DFT results

crystal, symmetry, functional, computed band gap E_g [eV]
Li2RhIn, F-43m, r2SCAN meta-GGA, 0.00
C₉H₁₄Cl₆N₂O₄, P2₁, r²SCAN+rVV10, 4.30